First-principles data

r2SCAN predicts that NaPt4Sb2 (R-3m) has an average volume per atom of 20.0 Å³ per atom.